With r²SCAN, we obtain for a Ga atom (bonded to 4 O; to 5 O without the defect; 3.96 Å from the defect) at an O vacancy holding one H (charge -1; as H on metal; the missing O was bonded to 1 In and 3 Ga; nearest metals Ga at 1.8 Å, Ga at 2.0 Å, In at 2.5 Å, Ga at 2.5 Å and Ga at 3.1 Å) in amorphous 1:4:1 indium-gallium-zinc oxide (remark: not checked against measurements; a learned potential made the glass; metals trap two of the electrons, and in HSE06 such forms are almost never as stable as charge +1; without the cell's charged background, about 0.2 eV higher per unit of positive charge; with the core hole its sign may differ) a Ga 1s BE shift (initial state only) vs. mean Ga BE of the defect-free film of -0.10 eV and an initial-state chemical shift of the Ga 1s XPS binding energy from the same atom's defect-free value of 0.01 eV.
Calculations on a Ga atom (bonded to 4 O; 3.66 Å from the defect) at an O vacancy holding one H (charge +1; as H on metal; the missing O was bonded to 3 Ga; nearest metals Ga at 1.7 Å, Ga at 2.0 Å, Ga at 2.3 Å, Ga at 3.3 Å and In at 3.5 Å) in amorphous In-Ga-O with In:Ga = 1:1 with r²SCAN (remark: not checked against measurements; a learned potential made the glass; without the cell's charged background, about 0.2 eV higher per unit of positive charge; with the core hole its sign may differ) yield a Ga 1s BE shift (initial state only) vs. mean Ga BE of the defect-free film of 0.31 eV and an initial-state chemical shift of the Ga 1s XPS binding energy from the same atom's defect-free value of -0.01 eV.
With r²SCAN, we obtain for a Ga atom (bonded to 5 O; 3.77 Å from the defect) at an O vacancy holding one H (charge +1; as H on metal; the missing O was bonded to 3 Ga; nearest metals Ga at 2.0 Å, Ga at 2.0 Å, Ga at 2.2 Å, Ga at 3.1 Å and Ga at 3.3 Å) in am-Ga2O3 (remark: not checked against measurements; a learned potential made the glass; without the cell's charged background, about 0.2 eV higher per unit of positive charge; with the core hole its sign may differ) a Ga 1s BE shift (initial state only) vs. mean Ga BE of the defect-free film of 0.41 eV and an initial-state chemical shift of the Ga 1s XPS binding energy from the same atom's defect-free value of 0.04 eV.
Calculations on a Ga atom (with a share of the trapped electrons; neighbours O at 1.90, 1.95 and 1.95 Å; nearest metal Ga at 2.50 Å; 1.09 Å from the defect) at an O vacancy with one H 3.0 Å away (charge -1; as H on metal; the missing O was bonded to 2 Ga and 2 Zn; the metals nearest to the vacant site are Ga at 1.1 Å, Ga at 1.7 Å, Zn at 2.5 Å, Ga at 3.2 Å and Zn at 3.4 Å) in amorphous Ga-Zn-O with Ga:Zn = 2:1 with r²SCAN (remark: not checked against measurements; a learned potential made the glass; metals trap two of the electrons; includes a lasting rearrangement of the glass; without the cell's charged background, about 0.2 eV higher per unit of positive charge; with the core hole its sign may differ) yield a Ga 1s BE shift (initial state only) vs. mean Ga BE of the defect-free film of 0.11 eV and an initial-state chemical shift of the Ga 1s XPS binding energy from the same atom's defect-free value of 0.42 eV.
With r²SCAN, we obtain for a Ga atom (bonded to 4 O; 3.95 Å from the defect) at an O vacancy (charge +2; the missing O was bonded to 2 In and 2 Ga; nearest metals Ga at 1.7 Å, Ga at 2.2 Å, In at 2.5 Å, In at 2.9 Å and Ga at 3.1 Å) in amorphous In-Ga oxide (In:Ga = 1:5) (remark: not checked against measurements; a learned potential made the glass; includes a lasting rearrangement of the glass; without the cell's charged background, about 0.2 eV higher per unit of positive charge; with the core hole its sign may differ) a Ga 1s BE shift (initial state only) vs. mean Ga BE of the defect-free film of -0.02 eV and an initial-state chemical shift of the Ga 1s XPS binding energy from the same atom's defect-free value of -0.50 eV.
Calculations on a Ga atom (bonded to 4 O; 3.76 Å from the defect) at an O vacancy with one H 2.1 Å away (charge -1; as H on metal; the missing O was bonded to 3 Ga; the metals nearest to the vacant site are Ga at 1.5 Å, Ga at 1.7 Å, Ga at 2.5 Å, Ga at 3.5 Å and Zn at 3.5 Å) in amorphous Ga-Zn-O with Ga:Zn = 5:1 with r²SCAN (remark: not checked against measurements; a learned potential made the glass; metals trap two of the electrons; without the cell's charged background, about 0.2 eV higher per unit of positive charge; with the core hole its sign may differ) yield a Ga 1s BE shift (initial state only) vs. mean Ga BE of the defect-free film of 0.02 eV and an initial-state chemical shift of the Ga 1s XPS binding energy from the same atom's defect-free value of -0.11 eV.
Calculations on a Ga atom (bonded to 4 O; to 5 O without the defect; 2.41 Å from the defect) at an O vacancy (charge 0; the missing O was bonded to 1 In and 2 Ga; nearest metals Ga at 1.5 Å, In at 1.9 Å, Ga at 2.4 Å, Ga at 3.3 Å and Ga at 3.7 Å) in amorphous 2:3:1 indium-gallium-zinc oxide with r²SCAN (remark: not checked against measurements; a learned potential made the glass; with the core hole its sign may differ) yield a Ga 1s BE shift (initial state only) vs. mean Ga BE of the defect-free film of 0.03 eV and an initial-state chemical shift of the Ga 1s XPS binding energy from the same atom's defect-free value of 0.18 eV.
With r²SCAN, we obtain for a Ga atom (bonded to 4 O; to 5 O without the defect; 2.29 Å from the defect) at an O vacancy (charge 0; the missing O was bonded to 1 In and 3 Ga; nearest metals Ga at 1.6 Å, Ga at 1.7 Å, Ga at 2.3 Å, In at 2.7 Å and Ga at 3.2 Å) in amorphous In-Ga oxide (In:Ga = 1:2) (remark: not checked against measurements; a learned potential made the glass; with the core hole its sign may differ) a Ga 1s BE shift (initial state only) vs. mean Ga BE of the defect-free film of 0.37 eV and an initial-state chemical shift of the Ga 1s XPS binding energy from the same atom's defect-free value of 0.26 eV.